DFT results

[r²SCAN molecular dynamics] α-quartz SiO2(0001) with 9.7 geminal silanols per nm², then modified (added HCl: 4.2 per nm²), recoil ejection of HCl from the surface, kick along the outward normal to the group HCl as a whole, which has no covalent bonds to the surface and whose H lies 0.93 Å below the highest atom, 1.44 nm² cell at 0 K, one trajectory after a recoil of 0.381 eV (remark: may be off, as the trajectory didn't conserve energy well): net restoring force F acting on the recoiling HCl at 35.8 fs = 0.07 eV/Å, net restoring force F acting on the recoiling HCl at 74.8 fs = 0.07 eV/Å, net restoring force F acting on the recoiling HCl at 113.8 fs = 0.08 eV/Å, net restoring force F acting on the recoiling HCl at 157.3 fs = 0.08 eV/Å, net restoring force F acting on the recoiling HCl at 203.8 fs = 0.09 eV/Å, net restoring force F acting on the recoiling HCl at 254.8 fs = 0.06 eV/Å